DFT results

At the ωB97X-D3(BJ) level, the gas-phase ligand exchange TiH3Cl + SiH4 → TiH4 + SiH3Cl shows a length of the reacting Ti–Cl bond in the first reactant of 2.17 Å, a Mayer bond order in reactant 1 of the Ti–Cl bond involved in the reaction of 1.12, a Ti Hirshfeld charge (first reactant) of 0.52 e, a r(Si-H) for the reacting bond of reactant 2 of 1.48 Å, a Mayer bond order of the reacting Si-H bond in the second reactant of 0.96 and a Hirshfeld charge of the silicon atom in the second reactant of 0.29 e.